Simulation summary

PBEsol run on Mn3Ga, (10-10) film, approx. thickness 9 Å, In instead of the outermost Ga (remark: doubtful) finished: density of states within about 0.2 eV of the Fermi level = 1.033 states/eV per atom, spin polarisation near the Fermi level = -23.44 %, largest spin moment on one atom = 2.193 μB
HSE06 run on YbAuSb, (10-10) film, approx. thickness 8 Å, Pd instead of the outermost Au (remark: doubtful) finished: density of states within about 0.2 eV of the Fermi level = 0.574 states/eV per atom
MVS run on CaCu3 in R-3m finished: density of states within about 0.2 eV of the Fermi level = 0.380 states/eV per atom, mean Fermi velocity = 7.653 10⁵ m/s
HSE06 run on TiNiSi-type YPdAl (001) surface, thickness t = 15.3 Å finished: density of states within about 0.2 eV of the Fermi level = 0.481 states/eV per atom
optB86b-vdW run on TaNb2Co9, (0001) film, slab thickness of about 12 Å, surface indexed in the ordered cell finished: density of states within about 0.2 eV of the Fermi level = 1.031 states/eV per atom, spin polarisation near the Fermi level = -26.09 %, largest spin moment on one atom = 1.012 μB
PBEsol run on SrMgAg (100) surface in Pnma, thickness t = 7.7 Å (remark: doubtful) finished: density of states within about 0.2 eV of the Fermi level = 0.614 states/eV per atom
r2SCAN+rVV10 run on CoCr2Se4 (110) surface in C2/m, thickness t = 3.4 Å finished: density of states within about 0.2 eV of the Fermi level = 0.284 states/eV per atom, spin polarisation near the Fermi level = 99.99 %, largest spin moment on one atom = 3.055 μB
TM run on ZrNb3Al2C2 in P3m1 finished: density of states within about 0.2 eV of the Fermi level = 0.395 states/eV per atom
PBEsol run on B20 NiSi in P213, (001) surface, 11.2 Å film finished: density of states within about 0.2 eV of the Fermi level = 0.347 states/eV per atom
HISS run on 2H-NbTe2 in P63/mmc, sheet, 1 layer finished: density of states within about 0.2 eV of the Fermi level = 0.797 states/eV per atom
r2SCAN run on UIr3 (111) surface in Pm-3m, thickness t = 11.6 Å finished: density of states within about 0.2 eV of the Fermi level = 1.000 states/eV per atom
HSE06 run on Ir2AuSi2 in I4/mmm finished: density of states within about 0.2 eV of the Fermi level = 0.135 states/eV per atom